First-principles data

According to r2SCAN+rVV10//rev-vdW-DF2, Th2S3-type titanium(III) oxide (remark: not checked against measurements) has a heat of formation at 298 K from solid titanium and O$_2$ gas at 1 bar, with harmonic phonons of -3.240 eV/atom.
At the ωB97M-V/SMD//B3LYP-D4 level, the first transition state in the aqueous cleavage of the B-O bond of B(OH)F-OSi(OH)3 (a cluster model of borosilicate glass) by HF with H3O⁺ (3 further explicit waters, etchant at 1 mol/L, its parts already together, associative path; at this point: B-F forms and H transfer) shows a Wiberg bond order between the central B and the leaving O of 0.92, a q$_{IAO}$(central B) of 1.03 e, an IAO partial charge of the leaving oxygen atom of -0.87 e and a Wiberg index of the developing B···F bond of 0.24.
At the rev-vdW-DF2 level, the reaction CFO* → CF* + O* on Mo(110) shows an O-C bond length in the transition state (breaking bond) of 1.75 angstrom, an imaginary frequency of the transition state (magnitude, rigid slab) of 464 cm^-1, a net Bader charge of the adsorbate at the transition state of -1.39 e and a zero-point energy contribution to the forward activation barrier of -0.05 eV.
At the RPBE//rev-vdW-DF2 level, SiHF$_3$_ads → SiF$_3$_ads + H_ads on silicon-terminated Mo$_3$Si(110) (remark: the top lies below the separated reactants or products) shows an activation barrier relative to the adsorbed reactant of -0.01 eV and a transition-state energy referenced to the vapor-phase reactant of -0.13 eV.
At the harmonic transition-state theory on r2SCAN+rVV10//rev-vdW-DF2 level, the reaction Rh(cyclo[CCHCHCHCH])(CH2CHCHCH2)* → Rh(CH2CHCHCH2)* + cyclo[CCHCHCHCH]* on Rh(211) (remark: the same calculation in rev-vdW-DF2 missed its lab check on barriers; no saddle, and the path may rise further; the slab's lower magnetic state isn't used) shows a log10 k$_f$(200 °C) in s⁻¹ of 7.2, a log10 k$_f$(300 °C) in s⁻¹ of 8.2, a log10 k$_f$(400 °C) in s⁻¹ of 8.9 and a log10 of the reverse reaction rate per site in s⁻¹ at unit coverages and 300 °C of 5.9.
At the DLPNO-CCSD(T)/CBS//B3LYP-D4 plus ωB97M-V/SMD solvation with no outer waters level, the aqueous equilibrium [MoO3(OH)]⁻ + C4H6O6 ⇌ [MoO2(C4H4O6)(OH)(H2O)]⁻ (ligand, in any protonation state: L-tartrate) (remark: not checked against measurements, and ωB97M-V/SMD's mean absolute error on binding constants is 8.1 log units) shows a base-10 logarithm of the equilibrium constant at 25 °C of 2.7.
According to r2SCAN+rVV10, one HF molecule in SiO$_2$ (amorphous, densified) (diffusion bottleneck of a single cell, in an Si10O10 ring, centered 1.87 Å from the closest atom of the guest-free glass, closest contact d(H–O) = 1.58 Å) (remark: the glass is a bond-switching model) has a distance covered in the barrier-crossing hop of 4.4 angstrom, a maximum net host-atom displacement Δr$_{max}$ for the jump of 0.2 angstrom, an E$_{TS}$ − E(shallower site) for that single hop at coarser settings of 0.88 eV and an energy barrier for that single jump from its lower-energy side at coarser settings of 1.06 eV.
At the HSE06 (relaxed in HSE06) level, V_O defect in amorphous In-Ga oxide, In/Ga = 1/5 (remark: a learned potential made the glass; not checked against measurements; the RPA puts such levels lower in energy) shows a standard deviation of the (+2/0) charge transition level over sites of 0.41 eV, a site-to-site standard deviation of the +2/0 thermodynamic transition level, allowing any energy-lowering hop in each charge state of 0.28 eV and a site-to-site standard deviation of the ε(+2/0) charge-transition level, both charge states at the same site of 0.45 eV.
At the ωB97M-V//ωB97X-D3(BJ) level, gaseous CHClBr2 (name: dibromochloromethane) (remark: not checked against measurements) shows an adiabatic ionization energy (rearranged cation) of 10.15 eV and an electron affinity (adiabatic, anion in loosely held pieces) of 1.25 eV.
According to DFT-PBEsol, a 3-atom copper cluster supported on bare β-Mo$_2$N(001) (most stable configuration found, no reaction with the surface) (remark: the same calculation in r2SCAN+rVV10 missed its lab check; a much lower form may have been missed) has an energy released per atom when isolated adatoms aggregate into the cluster (positive if exothermic) of 0.00 eV, a binding energy of one atom to the rest of the adsorbed cluster, relative to an isolated adatom (positive if bound) of 0.52 eV, a formation energy per atom with respect to bulk metal of 0.45 eV and a mean adsorption energy per atom relative to free atoms (positive = exothermic) of 3.63 eV.
According to B2GP-PLYP-D3(BJ)//ωB97X-D3(BJ), the gas-phase dissociative ionization e⁻ + SiH2Me → SiH2 + CH3⁺ + 2 e⁻ (remark: not checked against measurements) has a thermodynamic threshold (T = 0 K) of 12.55 eV.
At the rev-vdW-DF2 level, the band of the O-H stretch of OH bonded to Hf (one mode per cell) at the reacting site before the step O-H* + HfBr4 → O-HfBr3* + HBr on HfO$_2$($\bar{1}$11) (monoclinic, hydroxylated, terminal OH 2.3/nm², bridging OH 2.3/nm²) (A$_{cell}$ = 1.3 nm²) shows a bond length averaged over the stretching bonds of 0.972 angstrom.